First-principles data

* Ca3Pd2Sn3 [C2/m]: PET-OMAD-S (machine-learned potential) softest optical mode frequency at q = 0 (negative if unstable) 35.11 cm⁻¹
* Sr2TaNbN2O4 [I4, no. 79]: MS-B86bl theoretical E_g 1.8 eV
* Ga2Te3 (digallium tritelluride) [Cc, no. 9]: HSE mass per unit volume 5.444 g/cm3, average nearest-neighbour interatomic distance 2.601 Å, lattice parameter a 7.274 Å, unit cell dimension b 12.78 Å, cell length c 7.242 Å, angle between the a and c axes of the conventional cell 108.8 °; vs experimental value: Ga2Te3 (sphalerite, F-43m): density = 5.75 g/cm³
* PdCd [P4/mmm, no. 123], (110) slab, film 4.2 angstroms in thickness: PET-OMat-S (machine-learned potential) surface energy 0.9 J m-2